1. MgNiSi2O6 (P21/c): r²SCAN+U maximum magnetic moment on an individual atom 1.72 Bohr magnetons, magnetisation μ_0M 0.00 T, energy of the lowest non-ferromagnetic order relative to the ferromagnetic state -1 meV per magnetic atom
2. Nb5B3 (Pmc21): DFT (r2SCAN) theoretical E_g 0.00 eV